* Ca2ZrTiO6 (space group P4mm): rigid-ion Morse (force field) (remark: doubtful: it relaxed to a cell whose proportions differ from the given one's by over 8%) minimum optical phonon frequency ω_min at the Γ point (imaginary modes negative) -36.30 cm^-1